- CsErCdTe$_{3}$ (Cmcm, orthorhombic), T = 300 K: r2SCAN+rVV10 median phonon group velocity (heat-carrying modes, κ$_{max}$ direction) 1.1 km s⁻¹, τ$_{median}$ of heat carriers along the axis of largest κ 12 ps
- TlCoPaS$_{3}$ (Cmcm, orthorhombic), T = 300 K: DFT-r2SCAN median phonon group velocity (heat-carrying modes, κ$_{max}$ direction) 1.3 km s⁻¹, τ$_{median}$ of heat carriers along the axis of largest κ 3.4 ps